Simulation summary

Formula	Space group	Case	Method	Remark	Surface energy [J/m²]
(110)-oriented B19 MoPt surface	-	film thickness 8.1 Å	MACE-MPA-0 (machine-learned potential)	-	2.52
ScRh3	Pm-3m	(311) surface, 3.5 Å film	DFT (PBEsol)	-	2.52
(111)-oriented Fe$_{3}$As surface	Pm$\bar{3}$m, No. 221	film thickness 8.3 Å	HSE06 hybrid DFT	doubtful: it includes the strain energy of another functional's geometry	1.28
(100)-oriented FePt surface	C2/m, No. 12	film thickness 8.6 Å	MEAM (force field)	-	2.34
(001)-oriented NbSi surface	P2$_{1}$3, No. 198	film thickness 10.0 Å	DFT (PBEsol)	-	2.15
(11$\bar{2}$0)-oriented SrCa$_{2}$Zn$_{2}$Si$_{2}$ surface	R$\bar{3}$m, No. 166	film thickness 10.4 Å	MACE-MPA-0 (machine-learned potential)	-	0.80
(110)-oriented TaNbWSi$_{6}$ surface	Fmm2, No. 42	film thickness 8.0 Å	r2SCAN+D3(BJ)-ATM	-	2.66
(010)-oriented CuI$_{2}$Br surface	P2$_{1}$/m, No. 11	film thickness 11.9 Å	PBEsol+D3	doubtful: it includes the strain energy of another functional's geometry	0.43